| Compound | Theory | Remark | Result |
|---|---|---|---|
| R-3m B6As(0001) on Pn-3m Cu2O(111) | r²SCAN+rVV10 with HSE06 band edges | - | valence offset (film less substrate) -0.22 eV; conduction offset (film less substrate) 1.22 eV |
| TbPO4 (100) on top of InSe (0001) [P63/mmc] | r²SCAN+rVV10 with HSE06 band edges | 4f levels left out | valence offset (film less substrate) -3.10 eV; conduction offset (film less substrate) 3.69 eV |
| Te (10-10) on top of MgAl2Se4 (0001) | r²SCAN+rVV10 with HSE06 band edges | - | valence offset (film less substrate) 0.81 eV; conduction offset (film less substrate) -0.74 eV |
| GaAs (110) on top of MgSiAs2 (110), coincidence cell 2 | r²SCAN+rVV10 | this method missed its lab check | valence offset (film less substrate) 0.52 eV; conduction offset (film less substrate) 0.00 eV |
| ZnGa2Se4 (001) on top of RbAgO (110) | r²SCAN+rVV10 with HSE06 band edges | - | valence offset (film less substrate) 0.69 eV; conduction offset (film less substrate) 0.24 eV |
| I-42d CuGaSe2(101) on I-42d ZnSnP2(101), fit 2 | r²SCAN+rVV10 with HSE06 band edges | this method missed its lab check | valence offset (film less substrate) -0.27 eV; conduction offset (film less substrate) -0.62 eV |
| AlInAs2 (001) [zincblende (100)] on top of V2Se9 (110) | r²SCAN+rVV10 with HSE06 band edges | - | valence offset (film less substrate) 0.29 eV; conduction offset (film less substrate) 0.15 eV |
| Ibam SiS2(010) on P-4m2 InGaAs2(112) [zincblende (110)] | r²SCAN+rVV10 with HSE06 band edges | - | valence offset (film less substrate) -2.00 eV; conduction offset (film less substrate) 1.32 eV |
| GeAsSe (001) on top of HgI2 (001) | r²SCAN+rVV10 with HSE06 band edges | - | valence offset (film less substrate) 0.24 eV; conduction offset (film less substrate) 0.74 eV |
| ThO2 (111) on top of Y2Si2O7 (110) | r²SCAN+rVV10 with HSE06 band edges | - | valence offset (film less substrate) 0.77 eV; conduction offset (film less substrate) 0.19 eV |
| CaO (100) on top of orthorhombic BaTiO3 (010) | r²SCAN+rVV10 with HSE06 band edges | - | valence offset (film less substrate) 1.32 eV; conduction offset (film less substrate) 3.11 eV |
| MgSiAs2 (110) on top of MgGeP2 (110) | HSE | not checked against measurements | valence offset (film less substrate) 0.37 eV; conduction offset (film less substrate) 0.04 eV |
| HgCdTe2 (112) [zincblende (110)] on top of RbSmSe2 (10-14) | r²SCAN+rVV10 with HSE06 band edges | 4f levels left out | valence offset (film less substrate) 0.59 eV; conduction offset (film less substrate) -1.49 eV |
| CdCN2 (11-20) on top of Na2S (110) | r²SCAN+rVV10 with HSE06 band edges | - | valence offset (film less substrate) 0.17 eV; conduction offset (film less substrate) 0.19 eV |
| GeSb2Te4 (0001) on top of Zr2N2S (0001) | r²SCAN+rVV10 with HSE06 band edges | - | valence offset (film less substrate) 1.11 eV |
| BaS (100) on top of BiOF (001) | r²SCAN+rVV10 with HSE06 band edges | - | valence offset (film less substrate) 2.04 eV |
| ScN (100) on top of ZnO (10-10) | r²SCAN+rVV10 with HSE06 band edges | - | valence offset (film less substrate) 1.77 eV; conduction offset (film less substrate) 0.18 eV |
| WSe2 (0001) on top of FeGa3 (111) | r²SCAN+rVV10 with HSE06 band edges | - | valence offset (film less substrate) -0.53 eV; conduction offset (film less substrate) -0.04 eV |
| KLaTe2 (0001) on top of hexagonal MoTe2 (0001) | r²SCAN+rVV10 with HSE06 band edges | - | valence offset (film less substrate) 1.09 eV; conduction offset (film less substrate) 1.84 eV |
| R3c Ag3AsSe3(11-20) on Pnma MoO3(100) | r²SCAN+rVV10 with HSE06 band edges | - | valence offset (film less substrate) 2.96 eV; conduction offset (film less substrate) 1.10 eV |
| tetragonal HfO2 (100) on top of SrSb2O6 (10-12) | r²SCAN+rVV10 with HSE06 band edges | - | valence offset (film less substrate) 0.83 eV; conduction offset (film less substrate) 2.28 eV |
| Pmn21 AgCd2GaS4(010) on P-3m1 CaMg2As2(10-11) | r²SCAN+rVV10 with HSE06 band edges | - | valence offset (film less substrate) -0.96 eV; conduction offset (film less substrate) -0.57 eV |
| Pnnm CaBr2(100) on P63/mmc MoS2(0001) | r²SCAN+rVV10 with HSE06 band edges | - | valence offset (film less substrate) -2.66 eV; conduction offset (film less substrate) 1.77 eV |
| RbNdS2 (0001) on top of InN (0001)A | r²SCAN+rVV10 with HSE06 band edges | 4f levels left out | valence offset (film less substrate) 1.19 eV; conduction offset (film less substrate) 3.58 eV |
| InN (0001)A on top of GeSb2Te4 (0001) | r²SCAN+rVV10 with HSE06 band edges | - | valence offset (film less substrate) -1.50 eV |
| Y2MoO6 (010) on top of AlN (11-20) | r²SCAN+rVV10 with HSE06 band edges | - | valence offset (film less substrate) -0.42 eV; conduction offset (film less substrate) -2.74 eV |
| I4/mmm Sr4P2O(101) on R-3m Ca2PI(0001) | r²SCAN+rVV10 with HSE06 band edges | - | valence offset (film less substrate) 1.39 eV; conduction offset (film less substrate) 0.97 eV |
| I-42d CuInSe2(110) on P-4m2 InGaAs2(112) [zincblende (110)], fit 2 | r²SCAN+rVV10 with HSE06 band edges | not checked against measurements | valence offset (film less substrate) -0.32 eV; conduction offset (film less substrate) -0.14 eV |
| KNdTe2 (10-14) on top of 4H SiC (10-10) | r²SCAN+rVV10 with HSE06 band edges | 4f levels left out | valence offset (film less substrate) 1.19 eV; conduction offset (film less substrate) -0.36 eV |
| BeS (110) on top of LiAlSi (110) | r²SCAN+rVV10 with HSE06 band edges | - | valence offset (film less substrate) -2.36 eV; conduction offset (film less substrate) 1.25 eV |
| InGaSb2 (100) [zincblende (110)] on top of Xe (100) | r²SCAN+rVV10 with HSE06 band edges | - | valence offset (film less substrate) 3.75 eV; conduction offset (film less substrate) -3.10 eV |
| I-42d AgGaSe2(110) on I-42d AgAlSe2(110), fit 2 | HSE | not checked against measurements | valence offset (film less substrate) 0.29 eV; conduction offset (film less substrate) -0.62 eV |